Pca2_1 Hf0.5Zr0.5O2:(Gd,Si) with 6.25% Gd and 3.12% Si on the cation sublattice and 1.56% charge-compensating V_O on the O sublattice, stress-free, one SQS (Zr15Hf14Gd2SiO63), homogeneous switching, polar layers become spacers and spacers become polar by r2SCAN (remark: the same calculation in r2SCAN+rVV10 missed its lab check; includes an atom's hop to another site; real films switch at far lower fields) -> intrinsic E_c from the steepest slope of the path (forward) 7.2 MV/cm, E_c (intrinsic, max. path slope, backward) 4.3 MV/cm
the reaction AlH2(N(CH3)3)* → AlH2* + N(CH3)3* on Al-terminated RuAl(100) by RPBE//rev-vdW-DF2 (remark: this method puts whole depositions too far uphill) -> ΔE of reaction with adsorbates at infinite separation -0.14 eV
gas-phase reaction [ZnCl(NMe2)]2 → 2 ZnCl(NMe2) by PBE0-D3(BJ) (remark: not checked against measurements) -> dissociation enthalpy at 298 K 171.6 kJ mol⁻¹, entropy change of the reaction at 298 K and 1 bar 199 J/(mol K)
amorphous Ga-Zn oxide (Ga:Zn = 2:1), Ga atom (neighbours O at 1.83, 1.85 and 1.89 Å; H at 2.00 Å; nearest metal Ga at 3.06 Å; 1.64 Å from the defect) at an O vacancy holding one H (charge 0; as H on metal; the missing O was bonded to 3 Ga; nearest metals Ga at 1.6 Å, Ga at 2.1 Å, Ga at 2.1 Å, Zn at 3.4 Å and Ga at 3.5 Å) by r2SCAN (remark: not checked against measurements; a learned potential made the glass; this method's Ga and In couplings were 30 to 70% too small in two measured radicals; the isotropic part lacks core polarization; this form is never the stable one in HSE06) -> ⁶⁹Ga isotropic hyperfine coupling constant 1082 MHz, smallest-magnitude principal value of the ⁶⁹Ga hyperfine tensor 1040 MHz, intermediate-magnitude principal value of the ⁶⁹Ga hyperfine tensor 1042 MHz, ⁶⁹Ga hyperfine coupling A_zz (largest-magnitude principal value) 1165 MHz
gaseous CuI, name: copper monoiodide by ωB97X-D3(BJ) -> distance between the copper and iodine atoms 2.367 Å
SiGe [#216], germanium recoil atom, primary knock-on atom with 4 bonds to Si, given 18.8 eV of kinetic energy along [0.17 -1 0.01], 48° from head-on with a bonded neighbor, aimed 1.6 Å wide of the Si atom 4.3 Å ahead, one 144-atom simulation at 0 K by r2SCAN molecular dynamics -> PKA displacement at t = 58.5 fs 3.20 Å, PKA displacement at t = 89.19 fs 3.87 Å, PKA displacement at t = 132.49 fs 3.86 Å, PKA displacement at t = 196.61 fs 3.99 Å, PKA displacement at t = 299.43 fs 5.17 Å, PKA displacement at t = 445.98 fs 5.43 Å
gas-phase ion-pair dissociation e⁻ + CoI(CO) → Co(CO)⁺ + I⁻ + e⁻ by PBE0-D3(BJ)//ωB97X-D3(BJ) (remark: not checked against measurements) -> thermochemical onset at 0 K 7.41 eV
splitting of a free GaH(NH2)2 molecule into neutral Ga(NH2)2 and H fragments by r2SCAN-D4//ωB97X-D3(BJ) (remark: not checked against measurements) -> bond dissociation energy D_0 3.42 eV
gas-phase reaction MgCp2 → MgCp + Cp by ωB97M-V//PBE0-D3(BJ) (remark: not checked against measurements) -> bond dissociation enthalpy at 298 K 348.6 kJ mol⁻¹, ΔG (298 K, 1 bar) 292 kJ mol⁻¹, ΔG (500 K, 1 bar) 252 kJ mol⁻¹, ΔG (700 K, 1 bar) 213 kJ mol⁻¹
Al [Fm-3m], (301) surface, unreconstructed, vicinal to (100) by LDA on rescaled PBEsol geometries (remark: not checked against measurements) -> electron work function 4.36 eV; vs experimental value: Al (Fm-3m): work function 4.28 eV (clean metal electrode)
β-Si3N4, Pd(Si) defect, M_tot = 2 μ_B at q = 0, M_tot = 3 μ_B at q = -1 by r2SCAN (remark: the spin is unsure; a lower electronic state was found; such energies were too low in their lab check) -> vertical photoluminescence energy for electron capture at charge 0 3.19 eV, vertical absorption energy for exciting an electron from the defect at charge -1 to the conduction band 4.49 eV, vertical emission energy for radiative capture of a hole by the defect in charge state -1 0.50 eV, vertical photoionisation energy for hole release from charge state 0 1.80 eV
WHF5* + H* → WF5* + H2* on W(110) by harmonic transition-state theory on r2SCAN+rVV10//rev-vdW-DF2 (remark: the same calculation in rev-vdW-DF2 missed its lab check on barriers; only an estimate, as no saddle converged) -> lg(k_f/s⁻¹) at 200 °C, site-normalised, unit coverages 6.3, lg(k_f/s⁻¹) at 300 °C, site-normalised, unit coverages 7.6, lg(k_f/s⁻¹) at 400 °C, site-normalised, unit coverages 8.6, log10(k_rev/s⁻¹) at 300 °C, per site at unit coverages 6.2
second intermediate in the aqueous cleavage of the Si-Si bond of SiH(OSiH3)(SiH3)-SiH3 (a cluster model of silicon's native oxide) by HF2⁻, 3 further explicit waters, etchant at 1 mol/L, associative path; at this point: with the bond broken and a new group on the center by B3LYP-D4/C-PCM -> Si–Si(leaving group) distance 3.989 Å, Si–F distance to the incoming group 1.641 Å, ∠(new bond, bond to LG) 88 °
gallium-doped 4H-SiC (P6_3mc) with [Ga_Si] = 7.6×10²⁰ cm⁻³ (1.56% of that sublattice), periodic neutral impurity centers of 3m symmetry, hexagonal site with a first shell of 4 C, pristine r2SCAN lattice vectors, non-SOC calculation by r2SCAN (remark: the same calculation in HSE06 missed its lab check; another form is close in energy, and other methods may prefer it) -> theoretical doped-minus-undoped band gap difference using the host-like band edges -0.041 eV
a 3-atom Ta cluster on Mo(110), lowest form found, unreacted with the surface by PBEsol (remark: the same calculation in r2SCAN+rVV10 missed its lab check) -> binding energy per atom relative to isolated adatoms (positive = bound) 0.52 eV, single-atom removal energy, referenced to an isolated adatom on the surface 0.92 eV, E/atom above the bulk metal 0.70 eV, E_b = (E_slab + n E_atom − E_cluster/slab)/n 8.23 eV
CHCHC(a) → CHCC(a) + H(a) step on the C49-TiSi2(021) slab terminated by Si (bulk cell with a < c < b) by rev-vdW-DF2 (remark: this method missed its lab check; a much lower path may exist) -> activation barrier relative to the adsorbed reactant 1.53 eV
Si [#227], silicon recoil atom, PKA bonded to 4 Si, 144-atom supercell, T = 0 K, recoil about 3° off [100] and 52° from the direction to a bonded neighbor, impact parameter 1.9 Å with the Si atom 1.4 Å ahead by r2SCAN molecular dynamics (remark: not checked against measurements; may be too low, as the damage wasn't relaxed; from the kinematics of one head-on collision with a free atom) -> E_min of H ions to transfer E_d (any surviving defect) 112 eV, E_min of He ions to transfer E_d (any surviving defect) 34.3 eV, E_min of B ions to transfer E_d (any surviving defect) 18.7 eV, E_min of F ions to transfer E_d (any surviving defect) 15.6 eV, E_min of Ar ions to transfer E_d (any surviving defect) 15.5 eV, E_min of As ions to transfer E_d (any surviving defect) 18.9 eV
corundum (Al2O3), C(Al) defect by DD-RSH-CAM (remark: this method missed its lab check on levels) -> ZPL energy for hole capture by the 0 charge state 6.19 eV, lattice reorganization energy λ (h⁺ capture, initial q = 0) 2.49 eV, ⟨ħω⟩ (h⁺ capture, initial q = 0) 101 meV, Huang–Rhys factor S (lower bound, hole capture, q = 0) 24.8, classical barrier ΔE_b for non-radiative hole capture in the 0 charge state 1.37 eV, photoluminescence peak energy for radiative recombination of a valence-band hole with the defect in charge state 0 3.70 eV
aluminum-doped HfO2 in the polar Pca2_1 phase, Al on 6.25% of cation sites with compensating V_O on 1.56% of O sites, fully relaxed, single Hf30Al2O63 SQS by LDA (remark: not checked against measurements) -> theoretical band gap (counting any defect levels) 3.76 eV
Cu monomer on Co(0001) with a quarter of the first-layer atoms replaced by Ir by RPBE (remark: the added element's arrangement is assumed) -> d_min(adatom–Co) at the saddle point of the lowest-energy hopping path 2.39 Å, adatom height at the transition state of the easiest hop, relative to the clean surface's outermost atom 2.01 Å, Bader charge in the transition state (TS) of the easiest hop 0.13 e, Hirshfeld spin moment (absolute value) of the diffusing adatom at the top of the lowest hopping barrier 0.08 μB
the gas-phase dissociation V(O)Me2⁻ → VMe2 + O⁻ by ωB97M-V//ωB97X-D3(BJ) (remark: not checked against measurements; unsure, as CCSD(T) disagrees) -> D(0 K) 6.42 eV
amorphous SiO2 sandwiched between TiN(001) electrodes with 1.7 additional O atoms/nm², N atom (bonded to 1 Si at 1.74 Å and 4 Ti at 2.13 to 2.51 Å; 0.7 Å outside the electrode's outer plane) in a stack by r2SCAN (remark: one small model of the interface) -> N Bader charge (ground state) -2.05 e
dissociative electron ionisation of an isolated SnClI2 molecule into SnClI⁺, atomic iodine and 2 outgoing electrons by ωB97M-V//ωB97X-D3(BJ) (remark: not checked against measurements) -> thermochemical onset at 0 K 10.01 eV
aqueous conversion of [Cu(C3H2O4)(H2O)3] (square pyramidal, doublet, ligand bound by 2 carboxyl O) to [Cu(C3H2O4)(H2O)2] (square planar, doublet, ligand bound by 2 carboxyl O), balanced by liquid water; ligand, in any protonation state: malonate by LC-ωPBE-D3(BJ)/SMD//B3LYP-D4 with no outer waters (remark: not checked against measurements) -> standard Gibbs energy difference (products − reactants) at 25 °C 1.3 kJ mol⁻¹